Computed values

Compound & System & Functional & Remark & Ru 3d5/2 core-level shift with respect to the substrate line [eV] \\
\hline
clean (110)-oriented RuAl surface & surface Ru atom (bonded to H, 6 Al and 4 Ru, and to Si of the adsorbate; 0.1 Å above the adsorbate-free surface's top heavy atom) beside reacted SiH2I2 (split into SiH (on Ru), H (on Ru), I (on Ru) and I (on Al and Ru)), adsorption density 1.00 nm⁻² & RPBE ΔSCF on r2SCAN+rVV10 geometries & its lab check passed, but had no case like this; other products may be lower & 0.37 \\